DFT results

At the PBEsol level, the (112̄0) facet of CoPtNiAl intermetallic (R3m) (6.7 Å thick film) shows an average distance from each atom to its closest neighbor of 2.392 Å, a distance between the top and bottom atomic planes of the slab of 5.788 Å and a shortest interatomic distance of 2.298 Å. At the HSE06+D3(BJ) level, In₅Ga₃Te₂Se₆ (P1) shows a computed width of the largest electronic gap close to EF of 1.238 eV and a computed ε(lowest unoccupied) − ε(highest occupied) of 1.238 eV. At the PBEsol level, the neutral point defect Nb_Zr (site 1 of 2) in Zr₄NbN₅ (zirconium niobium nitride) (R3̄m) (30 atoms per supercell, pure elements as reference) shows an E_f of 1.45 eV. According to HISS, the (110) facet of Ag₄Sn intermetallic (I4/m) (4.6 Å thick film) (remark: doubtful: it includes the strain energy of another functional's geometry) has an E_surf of 0.96 J/m².